When a (100) film of PtSnSe (about 9 Å thick, with Pb for the outermost Sn) is calculated with DFT-LDA, the E_vac − E_F is 4.82 eV.
When the (11-20) surface of PdAu3Sn6 (space group P3m1) (4.5 Å film) is calculated with DFT (PBEsol), the E_vac − E_F is 4.45 eV.
When a Sc6Zr2O(1 0 0) slab (space group C2/m) (t_film = 11.6 Å) is calculated with hybrid DFT (HSE06), the E_vac − E_F is 3.37 eV.
When an orthorhombic SrCuO2(1 0 0) slab (t_film = 8.9 Å) is calculated with BEEF-vdW, the E_vac − E_F is 3.25 eV.